{"compound": "hexagonal YCuSi", "space_group": "P-6m2", "system": "neutral Si-site vacancy (V_{Si}), 36-atom cell, from the pure elements", "method": "r²SCAN+SOC", "remark": "doubtful: it includes the strain energy of another functional's geometry", "formation energy E_f [eV]": 2.66}
{"compound": "monoclinic lutetium disilicate (Lu2Si2O7)", "space_group": "P21/m", "system": "neutral O-site vacancy (V_{O}) (site 1 of 5), 44-atom cell, from the pure elements", "method": "DFT (PBEsol)", "formation energy E_f [eV]": 5.69}
{"compound": "triclinic Au4InSi", "space_group": "P-1", "system": "neutral Au-site vacancy (V_{Au}) (site 4 of 4), 36-atom cell, from the pure elements", "method": "DFT (r2SCAN)", "remark": "doubtful: it includes the strain energy of another functional's geometry", "formation energy E_f [eV]": 0.31}
{"compound": "MgMo4Ir5", "space_group": "P4/mmm", "system": "neutral Mo vacancy (site 2 of 2), 40-atom cell, from the pure elements", "method": "r²SCAN+SOC", "remark": "doubtful: it includes the strain energy of another functional's geometry", "formation energy E_f [eV]": 3.04}